DFT results

According to HSE06, a two-dimensional (2D) nanosheet of hafnium zirconium titanium selenide (HfZrTi₂Se₈) has an energy of mixing from HfTiSe4 and ZrTiSe4 as such sheets of 0.232 meV/atom.